DFT results

With r2SCAN+rVV10 with HSE06 band edges, we obtain for F4̄3m GaAs(110) on a Fm3̄m CaSe(100) substrate, fit 2 a VBO (GaAs − CaSe) of 1.07 eV and a CBO (GaAs − CaSe) of -0.469 eV.
Calculations on P-3m1 SrMg2Sb2(10-11) on R-3m CuAlO2(11-20), fit 2 with r2SCAN+rVV10 yield a work of separation W_sep of 1.10 J/m², a d_min (film–substrate) of 2.03 Å and a dipole-induced potential shift at the interface of -0.0936 eV.
Calculations on P4₂/mnm CoGa₃(001) on Fm3̄m TaN(100) with r2SCAN+rVV10 yield a work of separation W_sep of 2.31 J/m², a d_min (film–substrate) of 2.22 Å and a Φ(CoGa₃) − Φ(TaN) of 1.13 eV.
Calculations on Fm-3m Pt(111) on Pna21 BeSiN2(100) with r2SCAN+rVV10 yield a d_min (film–substrate) of 2.08 Å and a dipole-induced potential shift at the interface of 0.730 eV.